DFT results

## RbSrRuO3 (C2/m)
r²SCAN shifted to the HSE06 gap results
RI at 589 nm (almost normal to the bc plane): 2.24
RI at 589 nm (10° from the c axis): 2.25
refractive index n$_{b}$ at 589 nm: 2.76

## BaP$_{2}$ (C2/m, monoclinic)
r²SCAN+rVV10 results
volume per atom: 31.9 A^3/atom

## La$_{4}$RhSe$_{2}$S (P2/m, monoclinic)
r²SCAN+rVV10 results
remark: metallic, and in good metals electrons carry most of the heat
K/μ: 2.30
longitudinal acoustic velocity: 4.14 km/s
shear wave velocity: 2.17 km/s
v$_{m}$: 2.43 km/s
Debye temperature: 240 K
lower limit of lattice thermal conductivity: 0.52 W/m-K

## Cs$_{2}$Sn$_{2}$Se$_{3}$ (P$\bar{1}$, triclinic)
r²SCAN+rVV10 shifted to the HSE06 gap results
refractive index in the long-wavelength limit: 2.54
ion-clamped dielectric constant: 6.48
refractive index at a wavelength of 589 nm: 3.13
optical anisotropy Δn in the long-wavelength limit: 0.412
birefringence at a wavelength of 589 nm: 0.985
energy at which direct absorption first reaches 1 per micrometre: 1.91 eV

## NaZn$_{4}$P$_{3}$ (R$\bar{3}$m, rhombohedral)
r²SCAN results
m$_{e}$* (∥ ab): 0.26 m_e
electron effective mass m$_{e}$* along the c direction: 0.45 m_e

## Sr2Pd6AuGe (C2/m)
r²SCAN results
magnitude of e²qQ/h at the Ge site: 59.6 MHz
Ge NQR frequency ν$_{NQR}$ (highest line): 9.88 MHz

## Ni$_{8}$PtP$_{2}$ (Cm, monoclinic)
r²SCAN results
NN Ni–P separation: 2.19 Å
NN Ni–Pt separation: 2.50 Å

## CuPtSbS2 (Cmc21)
r²SCAN results
NN Cu–S separation: 2.25 Å
NN Pt–S separation: 2.45 Å
NN Sb–S separation: 2.46 Å

## AgPd$_{3}$Te$_{6}$ (R3, rhombohedral)
r²SCAN+rVV10 results
ε″ (interband, 3 eV): 7.2
ε″ (interband, 5 eV): 4.9

## YNiGa (Pnma, orthorhombic)
r²SCAN results
principal EFG component V$_{zz}$ at the Ga site: 5.62 ×10²¹ V/m²
Ga-site field-gradient asymmetry parameter: 0.09
magnitude of e²qQ/h at the Ga site: 23.2 MHz
Ga NQR frequency ν$_{NQR}$ (highest line): 11.6 MHz

## Lu(IO$_{3}$)$_{3}$ (P2$_{1}$/c, monoclinic)
r²SCAN results
principal EFG component V$_{zz}$ at the Lu site: -12.2 ×10²¹ V/m²
Lu-site field-gradient asymmetry parameter: 0.99
magnitude of e²qQ/h at the Lu site: 1034 MHz
Lu NQR frequency ν$_{NQR}$ (highest line): 198 MHz

## SrRuRhGe$_{2}$ (I$\bar{4}$m2, tetragonal)
r²SCAN results
ρλ figure of merit along the worst transport axis: 23.1 ×10⁻¹⁶ Ω m²

## K$_{2}$Hg$_{2}$IrO$_{6}$ (C2/m, monoclinic)
r²SCAN results
E(VB) − E(VB−1) in the spin channel of the valence-band maximum: 0.00 eV

## Ba$_{6}$Ni$_{7}$F$_{26}$ (Immm, orthorhombic)
r²SCAN+U shifted to the HSE06 gap results
energy at which direct absorption first reaches 1 per micrometre: 6.08 eV
theoretical absorption onset energy minus bandgap: 0.17 eV
energy at which direct absorption first reaches 10 per micrometre: 7.05 eV
589 nm absorption coefficient due to k-conserving transitions: 0.00 per μm
photovoltaic efficiency limit of a 0.5 μm film from direct optical transitions: 0.0 %

## SrCo$_{2}$AsP (I4mm, tetragonal)
HSE06 results
magnitude of the largest Co magnetic moment within atomic spheres: 1.10 μ_B

## C$_{20}$H$_{44}$Li$_{2}$N$_{4}$ (P$\bar{1}$, triclinic)
r²SCAN+rVV10 results
mean Bader charge on lithium atoms: 0.89 e
mean Bader charge on carbon atoms: 0.18 e
mean Bader charge on nitrogen atoms: -1.22 e
mean Bader charge on hydrogen atoms: -0.01 e

## LaMg5Ga3 (Cmcm)
r²SCAN results
ω$_{p}$: 3.38 eV
root-mean-square Fermi velocity: 5.22 ×10⁵ m/s
ρ$_{0}$ × λ: 24.1 ×10⁻¹⁶ Ω m²
minimum plasma frequency: 2.83 eV
maximum plasma frequency: 4.25 eV
best-axis ρλ: 16.2 ×10⁻¹⁶ Ω m²

## AuSn2As (R-3m)
r²SCAN results
modulus of rigidity: 32.6 GPa
elastic modulus: 85.2 GPa
transverse contraction ratio: 0.31
density ρ: 9.04 g cm⁻³
bulk modulus under hydrostatic loading: 71.8 GPa
universal anisotropy factor A$_{U}$: 1.6

## KTlBeCl$_{4}$ (P2$_{1}$/m, monoclinic)
r²SCAN+rVV10 results
m$_{e}$*: 2.10 m_e

## ScVFe$_{2}$ (P4/mmm, tetragonal)
r²SCAN results
elastic stiffness constant C$_{11}$: 178 GPa
elastic stiffness constant C$_{12}$: 56.6 GPa
elastic stiffness constant C$_{13}$: 59.7 GPa
elastic stiffness constant C$_{33}$: 154 GPa
elastic stiffness constant C$_{44}$: 54.0 GPa
elastic stiffness constant C$_{66}$: 61.5 GPa

## Ti$_{5}$Sn$_{3}$O (P6$_{3}$/mcm, hexagonal)
r²SCAN results
formation energy from the elements: -0.92 eV atom⁻¹

## HgInF$_{6}$ (P$\bar{1}$, triclinic)
r²SCAN shifted to the HSE06 gap results
theoretical absorption onset energy minus bandgap: 0.11 eV
energy at which direct absorption first reaches 10 per micrometre: 1.89 eV
589 nm absorption coefficient due to k-conserving transitions: 23 per μm
photovoltaic efficiency limit of a 0.5 μm film from direct optical transitions: 23.9 %

## CuInZrS$_{3}$ (Cmcm, orthorhombic)
HSE06 results
theoretical band-gap energy: 1.14 eV

## stannite-type copper cobalt tin selenide
r²SCAN results
m$_{e}$* (DOS): 1.4 m_e
electron effective density of states (Nc) at 300 K: 4.4e+19 cm^-3
separation between the lowest conduction band and the next one of the same spin: 0.42 eV
effective mass of a hole (m*$_{h}$): 0.72 m_e
hole DOS effective mass: 0.88 m_e
N$_{v}$ at 300 K: 2.1e+19 cm^-3

## Na$_{2}$LiIrH$_{6}$ (P$\bar{3}$m1, trigonal)
r²SCAN results
m$_{e}$* (∥ ab): 0.62 m_e
electron effective mass m$_{e}$* along the c direction: 0.55 m_e

## SrSbS3 (Pnma)
r²SCAN results
mean interband ε″ (800–2500 nm): 7.4

## C$_{18}$H$_{22}$N$_{2}$O$_{6}$ (C2, monoclinic)
r²SCAN+rVV10 results
number of 2p electrons per nitrogen atom in filled states: 3.2
occupied N 2p band centre relative to the VBM: -5.59 eV

## MgSnF$_{4}$ (C2/c, monoclinic)
r²SCAN results
elastic stiffness constant C$_{11}$: 138 GPa
elastic stiffness constant C$_{12}$: 46.8 GPa
elastic stiffness constant C$_{13}$: 69.0 GPa
elastic stiffness constant C$_{22}$: 86.0 GPa
elastic stiffness constant C$_{23}$: 55.1 GPa
elastic stiffness constant C$_{33}$: 117 GPa

## Sc$_{5}$MgAl$_{4}$ (P4/mmm, tetragonal)
r²SCAN results
bulk modulus: 74 GPa

## Ag2MgInTe4 (I-4)
r²SCAN+rVV10 results
elastic stiffness constant C$_{11}$: 48.1 GPa
elastic stiffness constant C$_{12}$: 40.9 GPa
elastic stiffness constant C$_{13}$: 41.1 GPa
elastic stiffness constant C$_{33}$: 50.8 GPa
elastic stiffness constant C$_{44}$: 11.1 GPa
elastic stiffness constant C$_{66}$: 9.9 GPa

## diopside-type CaMgGe$_{2}$O$_{6}$
r²SCAN results
m$_{e}$* (DOS): 0.41 m_e
electron effective density of states (Nc) at 300 K: 6.5e+18 cm^-3
ΔE to next CB: 1.91 eV
effective mass of a hole (m*$_{h}$): 3.4 m_e
hole DOS effective mass: 4.2 m_e
N$_{v}$ at 300 K: 2.1e+20 cm^-3

## SrSn4Te5 (Immm)
r²SCAN+rVV10 results
electron mass parallel to the b-axis: 0.053 m_e
effective mass of electrons along the crystallographic a axis: 0.49 m_e
electron effective mass m$_{e}$* along the c direction: 0.95 m_e